First-principles data

- Ta2WRu (F-43m, no. 216): DFT-LDA cell volume per atom 15 Å3/atom
- Ta2ZnAl (Amm2, no. 38): DFT (PBEsol) cell volume per atom 16 Å3/atom
- Hg3SeTe2 (P3m1, no. 156): vdW-DF-cx cell volume per atom 33 Å3/atom
- Sc3Zr (P-6m2): PET-OMat-S (machine-learned potential) cell volume per atom 24 Å3/atom
- CaYAgTe3 (Cmcm, no. 63): PET-OMAD-S+D3(BJ) (machine-learned potential) cell volume per atom 27 Å3/atom
- SnPbCd2SeTe3 (Pm): r2SCAN meta-GGA cell volume per atom 34 Å3/atom
- Au3NbSeTe3 (R3m, no. 160): DFT (PBEsol) cell volume per atom 29 Å3/atom
- InGa2Sb2P (Cmc2_1, no. 36): r2SCAN meta-GGA cell volume per atom 28 Å3/atom
- Ag2CuAsTe4 (I-4, no. 82): PET-OMAD-S (machine-learned potential) cell volume per atom 29 Å3/atom
- LaYInAl (F-43m, no. 216): DFT (PBEsol) cell volume per atom 26 Å3/atom
- ZrOsSn (P-62m, no. 189): SevenNet-l3i5 (machine-learned potential) cell volume per atom 20 Å3/atom
- LaHfSbO6 (P312): PET-MAD-S 1.6 (machine-learned potential) cell volume per atom 14 Å3/atom
- YScGe2 (Pm, no. 6): DFT (PBEsol) cell volume per atom 20 Å3/atom
- ScSi2NbO8 (I-4): PET-OMat-S+D3(BJ) (machine-learned potential) cell volume per atom 10 Å3/atom
- Fe3PtNi2 (P3m1, no. 156): r2SCAN meta-GGA cell volume per atom 12 Å3/atom
- Ti2WZn (Fm-3m, no. 225): DFT-LDA cell volume per atom 15 Å3/atom